Computed values

r2SCAN gives Bi3Zr5S in P63/mcm, no. 193 a resistivity times mean free path along worst axis of 37.9 ×10⁻¹⁶ Ω m². r2SCAN predicts that Zr3Ru2Rh in P4/mmm has a volume of 17.4 Å³/atom.